DFT results

| compound | symmetry | case | functional | calculated band gap [eV] |
|---|---|---|---|---|
| Cd3SnS2Se2 | Cmmm | on the lattice of Pb3SnS2Se2 | r2SCAN+SOC | 0.0 |
| scandium zinc tin oxide Sc2ZnSnO6 | R3 | +2% [0001] uniaxial strain | r2SCAN meta-GGA | 3.7 |
| K4GaBr5 | I4 | - | r2SCAN0 | 5.3 |
| KNaBaSn | F-43m | - | BLYP+D3(BJ) | 0.7 |